Calculated properties

r2SCAN+rVV10 run on iPrOH adsorbed on Si(110), with one H on each top Si atom, coverage 0.80 per nm², intact finished: d_min(O_ads···Si_surf), nonbonded = 3.29 Å